wurtzite AlN with Ca on 2.08% of the cation sites and O on 2.08% of the anion sites (stress-free, one quasi-random Al47CaN47O cell, single domain) was studied in HSE (remark: the same calculation in r2SCAN+rVV10 missed its lab check), where its piezoelectric tensor component d33 equals 5.8 pm/V, its piezoelectric tensor component d31 equals -2.3 pm/V, its piezoelectric tensor component d15 equals -2.8 pm/V and its effective d33,f of a film clamped by its substrate, along c equals 4.33 pm/V. Within HSE, wurtzite ZnO with Be on 16.7% of the cation sites (stress-free, one quasi-random Zn40Be8O48 cell, single domain) (remark: the same calculation in r2SCAN+rVV10 missed its lab check) is found to have a piezoelectric tensor component d33 of 7.6 pm/V, a piezoelectric tensor component d31 of -3.8 pm/V, a piezoelectric tensor component d15 of -7.5 pm/V and an effective d33,f of a film clamped by its substrate, along c of 4.27 pm/V. Within r²SCAN+rVV10, wurtzite AlN with B on 8.33% of the cation sites, with the dopants confined to every second basal plane (stress-free, Al44B4N48 cell, single domain) (remark: this method missed its lab check) is found to have a piezoelectric tensor component d33 of 4.7 pm/V, a piezoelectric tensor component d31 of -1.9 pm/V, a piezoelectric tensor component d15 of -1.5 pm/V and an effective d33,f of a film clamped by its substrate, along c of 3.66 pm/V. Within r²SCAN, wurtzite Al₀.₇₅Sc₀.₂₅N with carbon and oxygen impurities occupying 2.08% and 2.08% of the anion sublattice, respectively (zero pressure, one Al₃₆Sc₁₂CN₄₆O SQS, single-domain state) (remark: the same calculation in r2SCAN+rVV10 missed its lab check) is found to have a piezoelectric tensor component d33 of 15.0 pm/V, a piezoelectric tensor component d31 of -5.4 pm/V, a piezoelectric tensor component d15 of -2.3 pm/V and an effective d33,f of a film clamped by its substrate, along c of 9.45 pm/V. wurtzite GaN in which Be replaces 6.25% of the cations and 2.08% of the N sites are left vacant for charge compensation (zero pressure, one Ga₄₅Be₃N₄₇ SQS, single-domain state) was studied in GGA-PBEsol (remark: the same calculation in r2SCAN+rVV10 missed its lab check), where its piezoelectric tensor component d33 equals 2.8 pm/V, its piezoelectric tensor component d31 equals -1.4 pm/V, its piezoelectric tensor component d15 equals -3.2 pm/V and its effective d33,f of a film clamped by its substrate, along c equals 2.10 pm/V. polar orthorhombic (Pca21) Hf0.5Zr0.5O2 with uncompensated vacancies on 4.69% of the O sites (stress-free, one quasi-random Hf16Zr16O61 cell, single domain, axis 1 the long one and 3 along the polarization as counted from fluorite) was studied in r²SCAN (remark: not checked against measurements), where its piezoelectric tensor component d33 equals -4.0 pm/V, its piezoelectric tensor component d31 equals -2.2 pm/V, its piezoelectric tensor component d32 equals -1.9 pm/V, its piezoelectric tensor component d15 equals -2.6 pm/V, its piezoelectric tensor component d24 equals 7.4 pm/V and its effective d33,f of a film clamped by its substrate, along c equals -5.33 pm/V. Within HSE, Ga-substituted polar orthorhombic Hf₀.₅Zr₀.₅O₂ with Ga on 18.8% of cation sites and 4.69% of the O sites vacant to compensate it (fully relaxed, one Hf₁₃Zr₁₃Ga₆O₆₁ special quasirandom structure (SQS), single-domain, x_1 along the long axis and x_3 along P, with P referenced to fluorite) (remark: not checked against measurements) is found to have a piezoelectric tensor component d33 of -4.1 pm/V, a piezoelectric tensor component d31 of -4.6 pm/V, a piezoelectric tensor component d32 of -0.8 pm/V, a piezoelectric tensor component d15 of -5.5 pm/V, a piezoelectric tensor component d24 of 4.4 pm/V and an effective d33,f of a film clamped by its substrate, along c of -5.25 pm/V. Within r²SCAN+rVV10, Al-substituted polar orthorhombic Hf₀.₅Zr₀.₅O₂ with Al on 18.8% of cation sites and 4.69% of the O sites vacant to compensate it (fully relaxed, one Hf₁₃Zr₁₃Al₆O₆₁ special quasirandom structure (SQS), single-domain, x_1 along the long axis and x_3 along P, with P referenced to fluorite) (remark: not checked against measurements) is found to have a piezoelectric tensor component d33 of -4.0 pm/V, a piezoelectric tensor component d31 of -0.7 pm/V, a piezoelectric tensor component d32 of -1.2 pm/V, a piezoelectric tensor component d15 of -0.2 pm/V, a piezoelectric tensor component d24 of 5.3 pm/V and an effective d33,f of a film clamped by its substrate, along c of -4.65 pm/V. Within r²SCAN+rVV10, Co-substituted polar orthorhombic HfO₂ with Co on 3.12% of cation sites and 1.56% of the O sites vacant to compensate it (fully relaxed, one Hf₃₁CoO₆₃ special quasirandom structure (SQS), single-domain, x_1 along the long axis and x_3 along P, with P referenced to fluorite) (remark: not checked against measurements) is found to have a piezoelectric tensor component d33 of -1.8 pm/V, a piezoelectric tensor component d31 of -2.4 pm/V, a piezoelectric tensor component d32 of -2.2 pm/V, a piezoelectric tensor component d15 of -2.5 pm/V, a piezoelectric tensor component d24 of 6.6 pm/V and an effective d33,f of a film clamped by its substrate, along c of -3.21 pm/V. wurtzite GaN with Mg on 25% of the cation sites and Zr on 25% of the cation sites (stress-free, one quasi-random Ga24Mg12Zr12N48 cell, single domain) was studied in GGA-PBEsol (remark: the same calculation in r2SCAN+rVV10 missed its lab check), where its piezoelectric tensor component d33 equals 35.0 pm/V, its piezoelectric tensor component d31 equals -12.1 pm/V, its piezoelectric tensor component d15 equals -3.9 pm/V and its effective d33,f of a film clamped by its substrate, along c equals 17.77 pm/V. Within GGA-PBEsol, wurtzite Al₀.₆₇Sc₀.₃₃N with Mg on 2.08% of the cation sites and O on 2.08% of the anion sites (zero pressure, one Al₃₁Sc₁₆MgN₄₇O SQS, single-domain state) (remark: the same calculation in r2SCAN+rVV10 missed its lab check) is found to have a piezoelectric tensor component d33 of 34.9 pm/V, a piezoelectric tensor component d31 of -12.3 pm/V, a piezoelectric tensor component d15 of -2.5 pm/V and an effective d33,f of a film clamped by its substrate, along c of 16.18 pm/V. Within r²SCAN+rVV10, Mg and V co-doped wurtzite AlN (33.3% and 16.7% of cation sites, respectively) (zero pressure, one Al₂₄Mg₁₆V₈N₄₈ SQS, single-domain state) (remark: this method missed its lab check; functionals disagree widely) is found to have a piezoelectric tensor component d33 of 17.3 pm/V and an effective d33,f of a film clamped by its substrate, along c of 10.81 pm/V. Y/Nb co-substituted Pca2₁ HfO₂ (Y on 3.12% of cation sites, Nb on 3.12% of cation sites) (fully relaxed, one Hf₃₀YNbO₆₄ special quasirandom structure (SQS), single-domain, x_1 along the long axis and x_3 along P, with P referenced to fluorite) was studied in HSE (remark: not checked against measurements), where its piezoelectric tensor component d33 equals -1.6 pm/V, its piezoelectric tensor component d31 equals -4.6 pm/V, its piezoelectric tensor component d32 equals -1.5 pm/V, its piezoelectric tensor component d15 equals -3.7 pm/V, its piezoelectric tensor component d24 equals 5.9 pm/V and its effective d33,f of a film clamped by its substrate, along c equals -3.27 pm/V. Within r²SCAN+rVV10, Gd/Nb co-substituted Pca2₁ ZrO₂ (Gd on 6.25% of cation sites, Nb on 6.25% of cation sites) (fully relaxed, one Zr₂₈Gd₂Nb₂O₆₄ special quasirandom structure (SQS), single-domain, x_1 along the long axis and x_3 along P, with P referenced to fluorite) (remark: not checked against measurements) is found to have a piezoelectric tensor component d33 of -3.1 pm/V, a piezoelectric tensor component d31 of -3.3 pm/V, a piezoelectric tensor component d32 of -3.2 pm/V, a piezoelectric tensor component d15 of -3.2 pm/V, a piezoelectric tensor component d24 of 9.6 pm/V and an effective d33,f of a film clamped by its substrate, along c of -5.12 pm/V. Within GGA-PBEsol, wurtzite AlN:Mg,Zr (25 cation% Mg, 25 cation% Zr, dopants filling adjacent basal cation planes sequentially) (Al₂₄Mg₁₂Zr₁₂N₄₈ supercell, cell relaxed to zero stress, no domain walls) (remark: the same calculation in r2SCAN+rVV10 missed its lab check) is found to have a piezoelectric tensor component d33 of 13.9 pm/V, a piezoelectric tensor component d31 of -5.9 pm/V, a piezoelectric tensor component d15 of -8.1 pm/V and an effective d33,f of a film clamped by its substrate, along c of 7.53 pm/V. Within GGA-PBEsol, Sc/Ta co-substituted Pca2₁ ZrO₂ (Sc on 3.12% of cation sites, Ta on 3.12% of cation sites) (fully relaxed, one Zr₃₀ScTaO₆₄ special quasirandom structure (SQS), single-domain, x_1 along the long axis and x_3 along P, with P referenced to fluorite) (remark: not checked against measurements) is found to have a piezoelectric tensor component d33 of -2.4 pm/V, a piezoelectric tensor component d31 of -2.6 pm/V, a piezoelectric tensor component d32 of -3.0 pm/V, a piezoelectric tensor component d15 of -3.3 pm/V, a piezoelectric tensor component d24 of 9.5 pm/V and an effective d33,f of a film clamped by its substrate, along c of -4.25 pm/V. Within GGA-PBEsol, wurtzite GaN in which Be replaces 12.5% of the cations and 4.17% of the N sites are left vacant for charge compensation (zero pressure, one Ga₄₂Be₆N₄₆ SQS, single-domain state) (remark: the same calculation in r2SCAN+rVV10 missed its lab check) is found to have a piezoelectric tensor component d33 of 2.8 pm/V, a piezoelectric tensor component d31 of -1.5 pm/V, a piezoelectric tensor component d15 of -3.3 pm/V and an effective d33,f of a film clamped by its substrate, along c of 2.03 pm/V. Within r²SCAN+rVV10, polar orthorhombic (Pca21) ZrO2 with Nb on 3.12% of the cation sites and N on 1.56% of the anion sites (stress-free, one quasi-random Zr31NbO63N cell, single domain, axis 1 the long one and 3 along the polarization as counted from fluorite) (remark: not checked against measurements) is found to have a piezoelectric tensor component d33 of -2.4 pm/V, a piezoelectric tensor component d31 of -3.1 pm/V, a piezoelectric tensor component d32 of -3.3 pm/V, a piezoelectric tensor component d15 of -3.4 pm/V, a piezoelectric tensor component d24 of 8.9 pm/V and an effective d33,f of a film clamped by its substrate, along c of -4.36 pm/V. Within GGA-PBEsol, wurtzite Al0.75Sc0.25N with Lu on 8.33% of the cation sites (stress-free, one quasi-random Al32Sc12Lu4N48 cell, single domain) (remark: the same calculation in r2SCAN+rVV10 missed its lab check) is found to have a piezoelectric tensor component d33 of 24.7 pm/V, a piezoelectric tensor component d31 of -9.1 pm/V, a piezoelectric tensor component d15 of -2.9 pm/V and an effective d33,f of a film clamped by its substrate, along c of 12.83 pm/V. polar orthorhombic ZrO₂ containing Si on 6.25% of the cation sites in a planar arrangement, adjacent cation planes normal to the b axis being filled in turn (zero stress, Zr₃₀Si₂O₆₄ supercell, single domain, axis 1 ∥ long axis, axis 3 ∥ P (fluorite reference)) was studied in r²SCAN (remark: not checked against measurements), where its piezoelectric tensor component d33 equals -4.3 pm/V, its piezoelectric tensor component d31 equals -4.4 pm/V, its piezoelectric tensor component d32 equals -1.1 pm/V, its piezoelectric tensor component d15 equals -6.5 pm/V, its piezoelectric tensor component d24 equals 21.9 pm/V and its effective d33,f of a film clamped by its substrate, along c equals -5.81 pm/V. Li and Hf co-doped wurtzite GaN (2.08% and 4.17% of cation sites, respectively) (zero pressure, one Ga₄₅Hf₂LiN₄₈ SQS, single-domain state) was studied in r²SCAN+rVV10 (remark: this method missed its lab check), where its piezoelectric tensor component d33 equals 3.5 pm/V, its piezoelectric tensor component d31 equals -1.7 pm/V, its piezoelectric tensor component d15 equals -3.3 pm/V and its effective d33,f of a film clamped by its substrate, along c equals 2.54 pm/V. Hf-doped wurtzite Zn₀.₆₇Mg₀.₃₃O with Hf on 2.08% of cation sites and charge-compensating vacancies on 2.08% of cation sites (zero pressure, one Zn₃₀Mg₁₆HfO₄₈ SQS, single-domain state) was studied in HSE (remark: the same calculation in r2SCAN+rVV10 missed its lab check), where its piezoelectric tensor component d33 equals 20.0 pm/V, its piezoelectric tensor component d31 equals -7.8 pm/V, its piezoelectric tensor component d15 equals -7.7 pm/V and its effective d33,f of a film clamped by its substrate, along c equals 10.35 pm/V. Within LDA, wurtzite AlN with 4.17% Sb on the cation sublattice (zero pressure, one Al₄₆Sb₂N₄₈ SQS, single-domain state) (remark: the same calculation in r2SCAN+rVV10 missed its lab check) is found to have a piezoelectric tensor component d33 of 4.6 pm/V, a piezoelectric tensor component d31 of -2.0 pm/V, a piezoelectric tensor component d15 of -2.4 pm/V and an effective d33,f of a film clamped by its substrate, along c of 3.38 pm/V. polar orthorhombic (Pca21) Hf0.5Zr0.5O2 with Al on 6.25% of the cation sites, compensating vacancies on 1.56% of the O sites and uncompensated vacancies on 3.12% of the O sites (stress-free, one quasi-random Hf15Zr15Al2O61 cell, single domain, axis 1 the long one and 3 along the polarization as counted from fluorite) was studied in r²SCAN (remark: not checked against measurements; uncertain, as one strain is very soft), where its piezoelectric tensor component d33 equals -3.2 pm/V, its piezoelectric tensor component d31 equals -6.8 pm/V, its piezoelectric tensor component d32 equals -0.3 pm/V, its piezoelectric tensor component d15 equals -9.0 pm/V and its piezoelectric tensor component d24 equals 12.8 pm/V.